With optB88-vdW, we obtain for N substituting for S in famatinite Cu3SbS4 (I-42m) (25% N) a density of states within about 0.4 eV of the Fermi level of 0.530 states/eV per atom.
Calculations on a neutral germanium-on-gallium antisite defect in Rh₅Ga₂Ge (Pbam) (calculated in a cell of 32 atoms) with r2SCAN+rVV10 yield a density of states within about 0.4 eV of the Fermi level of 0.511 states/eV per atom.
With hybrid DFT (HSE06), we obtain for a zinc atom occupying a germanium lattice site in Ti₄Co₇Ge₆ (Im-3m) (1/12 substitution) a density of states within about 0.4 eV of the Fermi level of 0.123 states/eV per atom.
With DFT (r2SCAN), we obtain for ordered Y₂Sn₀.₅Si₀.₅S (I-4m2) a density of states within about 0.4 eV of the Fermi level of 0.217 states/eV per atom, a shear modulus (Hill average) of 48.38 GPa, a Young's modulus (Hill average) of 119.0 GPa, an energy of mixing from Y2SiS and Y2SnS in the I41/amd structure of 18.06 meV/atom, a Poisson's ratio (Hill average) of 0.229 and a longitudinal speed of sound in a polycrystal of 5.374 km/s.
Calculations on a neutral carbon interstitial in Si₅C₃ (P3m1) (calculated in a cell of 32 atoms) with DFT (PBEsol) yield a density of states within about 0.4 eV of the Fermi level of 0.144 states/eV per atom.
With DFT (PBEsol), we obtain for a cadmium atom occupying a tin lattice site in AgCu₄Sn (F-43m) (1/4 substitution) a density of states within about 0.4 eV of the Fermi level of 0.362 states/eV per atom.
With DFT (r2SCAN), we obtain for a lead atom occupying an indium lattice site in Hf₃Zr₃In (P6₃/m) (1/4 substitution) a density of states within about 0.4 eV of the Fermi level of 0.943 states/eV per atom.
With AM05, we obtain for La₃RhAl₃Ge₂ (P31m) a density of states within about 0.4 eV of the Fermi level of 0.457 states/eV per atom.
Calculations on La₂Ni₂Au (Cmmm) with HISS yield a density of states within about 0.4 eV of the Fermi level of 0.508 states/eV per atom, a shear modulus (Hill average) of 22.92 GPa, a Young's modulus (Hill average) of 62.63 GPa and a Poisson's ratio (Hill average) of 0.366.
Calculations on a neutral zinc-on-gallium antisite defect in VZn₂Ga (P4/mmm) (calculated in a cell of 32 atoms) with DFT (r2SCAN) yield a density of states within about 0.4 eV of the Fermi level of 0.329 states/eV per atom.
With hybrid DFT (HSE06), we obtain for Ir substituting for Cu in La2CuO4 (Cmce) (1 in 4) a density of states within about 0.4 eV of the Fermi level of 0.050 states/eV per atom.
With rMS-RPBEl, we obtain for a cadmium atom occupying a tin lattice site in Ti₆PtSn₂ (P-62m) (1/6 substitution) a density of states within about 0.4 eV of the Fermi level of 1.064 states/eV per atom.